Calculated properties

Task: estimate the r2SCAN+rVV10 result for one In atom on free-standing monolayer 1H-MoS2 with one S vacancy in the upper face, at 2% biaxial tension (at the transition state for passing through) (remark: the top is a crossing of two electronic states).
Answer: height above the sheet's mid-plane -1.92 Å, Bader charge of In 0.76 e, Hirshfeld moment of In 0.02 μB, net spin moment 1 μB, shortest In-S distance 2.28 Å and shortest In-Mo distance 2.54 Å